Calculated properties

According to r2SCAN+rVV10, monoclinic ZrO₂ (P21/c) alloyed with Ce at 12.5% of the metal sites (εxx = εyy = 0% referred to the polar phase's (001) plane, this phase's own lowest-energy orientation, one SQS realization, Zr₂₈Ce₄O₆₄) has a mean Born charge of cerium of 5.57 e, a mean Born charge of zirconium of 5.36 e and a mean Born charge of oxygen of -2.69 e.

According to r2SCAN, fcc Ir(110) surface covered by a thin IrO₂ layer quenched from the melt (layer coverage 43 nm⁻², mean over 2 configurations, surface supercell area 125 Å²) (remark: a learned potential made the layer) has an average length of the Ir–Ir bonds joining the added atoms to the substrate of 2.91 Å and a mean Ir-O bond length between added atoms and substrate of 2.02 Å.

According to r2SCAN+rVV10, the reaction F* + BuSH → SBu* + HF (BuSH = butanethiol) on TiN(111):F (one F in each N site of the next layer to grow) (0.93 nm² periodic slab model) has a newly formed S-Ti bond length in the product of 2.38 Å.

According to rev-vdW-DF2, CH₃O* → HCHO* + H* on Ni(111) (remark: this method missed its lab check) has a forward activation barrier from the adsorbed reactant of 0.88 eV.

At the rev-vdW-DF2//r2SCAN+rVV10 level, the reaction RuCpEt(CO)2 → C9H9O2Ru* + H* (by C-H scission; RuCpEt(CO)2 = dicarbonyl(cyclopentadienyl)(ethyl)ruthenium) on clean (111) surface of platinum (1.07 nm² periodic slab model) (remark: not checked against measurements; its electronic state is in doubt) shows a reaction energy to the adsorbed products, relative to the separated reactants of -1.99 eV.

At the LDA level, a 4-layer stack of WSi2N4 in AbBcBbA BcCaCcB CaAbAaC AbBcBbA stacking (anion positions in capital letters, lowest atomic plane first) (remark: not checked against measurements) shows a calculated Eg of 1.63 eV.

At the LDA level, polar orthorhombic (Pca21) ZrO₂ (biaxial strain -1% in the (111) film plane, domain-wall-free switching through Pbcm with oxygen anions penetrating the cation planes) (remark: not checked against measurements) shows a switching barrier Eb of 127.4 meV per formula unit and a Ps = ΔP/2 along the c axis of 65.0 μC/cm².

At the r2SCAN level, an O atom (of a hydroxyl; neighbours Zn at 2.02 Å (which has 4 O), In at 2.09 Å (5 O); H at 0.982 Å; 0.98 Å from the defect) at interstitial H (charge -1; as a hydroxyl; nearest metals Zn at 2.4 Å, In at 2.6 Å, In at 2.6 Å, In at 2.9 Å and Zn at 3.2 Å) in low-density amorphous structure of InGaZnO₄ at 4.75 grams per cubic centimetre (remark: not checked against measurements; a learned potential made the glass; it may ionize in a larger cell; metals trap two of the electrons, and in HSE06 such forms are almost never as stable as charge +1; without the cell's charged background, about 0.2 eV higher per unit of positive charge; with the core hole its sign may differ) shows an O 1s binding energy shift in the initial-state approximation, relative to the O mean in the pristine film of 0.54 eV and an O 1s binding energy shift in the initial-state approximation, relative to the same atom without the defect of 0.49 eV.

According to r2SCAN+rVV10, t-ZrO₂:La (P42/nmc) with 12.5% La on the cation sublattice and 3.12% charge-compensating V_O on the O sublattice (εxx = εyy = 0% referred to the polar phase's (001) plane, this phase's own lowest-energy orientation, one SQS realization, Zr₂₈La₄O₆₂) (remark: not checked against measurements; the tetragonal cell is distorted, and is tetragonal only on average) has a mean electronic dielectric constant of 4.99.

According to PBEsol ΔSCF on r2SCAN+rVV10 geometries, a Hf atom (in C11H24HfN3; bonded to 3 N and 5 C, and to 2 O of the surface) of reacted HfCp(NMe2)3 (split into C9H17HfN2 (on O) and C2H7N (with H from the slab, with no bond to the surface)) on amorphous HfO2 with 6.7 OH per nm² (coverage 0.84 per nm²) (remark: its lab check passed, but had no case like this; one small patch, and a learned potential made the glass; other products may be lower; less sure for a transition metal in a compound) has a XPS chemical shift of Hf 4f7/2 from the substrate component of -0.59 eV.

At the r2SCAN + a Boltzmann size-effect model level, IrAl₃ (P6₃/mmc, hexagonal) ((10-10) single crystal, transport along [-12-10], fully diffuse surface scattering (p = 0)) (remark: not checked against measurements; its bulk resistivity comes from a calculation that missed its lab check; the lattice has imaginary phonons at 295 K in one or more functionals) shows a resistivity of a 5 nm wide square wire at 295 K of 113 μΩ cm, a resistivity of a 10 nm wide square wire at 295 K of 70.5 μΩ cm and a resistivity of a 20 nm wide square wire at 295 K of 47.3 μΩ cm.

At the r2SCAN+rVV10 level, polar orthorhombic (Pca21) ZrO2 with Ba on 3.12% of the cation sites and compensating vacancies on 1.56% of the O sites (clamped to the polar phase's (001) plane at 0% biaxial strain, in its own lowest orientation, one quasi-random Zr31BaO63 cell) shows an average Bader charge of Ba of 1.53 e, an average Bader charge of Zr of 2.68 e and an average Bader charge of O of -1.34 e.

At the PBEsol ΔSCF on r2SCAN geometries level, an O atom (bonded to 1 Al at 2.14 Å, 2 Ti at 2.19 to 2.42 Å and 2 Hf at 2.20 to 2.32 Å; bonded to the added Al; 1.4 Å outside the electrode's outer plane that the polarization points towards) at Al on Ti's site (in the electrode's outer plane that the polarization points towards) in a stack of orthorhombic Hf₀.₅Zr₀.₅O₂ capacitor with TiN(111) electrodes and an excess of 5.6 oxygen atoms per nm² (remark: atoms' shifts narrowly missed their lab check; one small model of the interface; the oxide has a head-to-head domain wall) shows an O 1s chemical shift relative to the same atom in the absence of the defect of 0.05 eV, an O 1s initial-state shift referenced to the same atom without the defect of -0.06 eV and a screening part of the defect-induced O 1s core-level shift (same atom, with vs. without the defect) of 0.11 eV.

According to r2SCAN on r2SCAN+rVV10 geometries, a surface Mo atom (bonded to 10 Mo, and to O and C of the adsorbate; 0.1 Å above the adsorbate-free surface's top heavy atom) beside the adsorbed product of the step OMe* → O* + CH3* (earlier: OMe is adsorbed alone) on bare Mo(110) (coverage 0.89 per nm²) (remark: the product may have lower forms) has a Bader charge on Mo in the ground state of 0.53 e and a Bader atomic charge q(Mo) in the core-hole final state, hole charge counted of 0.08 e.

At the B2GP-PLYP-D3(BJ)//ωB97X-D3(BJ) level, the gas-phase dissociation WCpH2 → WCpH + H (remark: not checked against measurements; a ground state's spin is unsure) shows a 0 K bond dissociation energy of 2.85 eV.

At the harmonic transition-state theory on RPBE//rev-vdW-DF2 level, CH₃NH₂* dissociation to CH₃* + NH₂* on Si-terminated TiSi₂ (C54) (111) shows a log10 of the forward rate constant in s⁻¹ at 200 °C of -3.9, a log10 of the forward rate constant in s⁻¹ at 300 °C of -0.8, a log10 of the forward rate constant in s⁻¹ at 400 °C of 1.3, a log10(k_rev/s⁻¹) at 300 °C, per site at unit coverages of -7.1 and a base-10 logarithm of the reactive sticking coefficient at 300 °C of -16.5.